DFT results

Crystal & Symmetry & Case & Method & Remark & Cleavage energy [J/m²] \\
\hline
Sc2O2ClBr & Pmm2 & sheet, 1 layer & SevenNet-0+D3(BJ) (machine-learned potential) & - & 0.22 \\
ordered MoSe$_{1.75}$S$_{0.25}$ & R3m & atomically thin sheet, number of layers: 2 & r²SCAN+D3(BJ) & - & 0.45 \\
Ga2Te5 & C2/m & sheet, 1 layer & r²SCAN+D4 & - & 0.26 \\
NiC4N2H8O4 & C2/m & sheet, 2 layers & r²SCAN+rVV10 & - & 0.49 \\
CuSO$_{4}$ & P2$_{1}$/m & atomically thin sheet, number of layers: 3 & r²SCAN+D4 & not the ground state & 0.28 \\
V$_{2}$CS$_{2}$ & P$\bar{3}$m1 & atomically thin sheet, number of layers: 3 & r²SCAN+D3(BJ) & - & 0.53 \\
Hf$_{3}$TaSe$_{8}$ & P2/m & atomically thin sheet, 1-layer slab & rVV10 & - & 0.41 \\
NbWMoSe$_{6}$ & Cm & atomically thin sheet, 1-layer slab & rVV10 & - & 0.51 \\
TaMoS$_{3}$Se & Cm & atomically thin sheet, number of layers: 2 & rVV10 & - & 0.51 \\
At & Cmce & sheet, 3 layers & HSE06+D3 & - & 0.16 \\
Ca$_{2}$In$_{2}$S$_{5}$ & P$\bar{3}$m1 & atomically thin sheet, 1-layer slab & HSE06+D3 & - & 0.21 \\
RhTeBr & P2$_{1}$/m & atomically thin sheet, number of layers: 2 & r²SCAN+D3(BJ) & - & 0.36 \\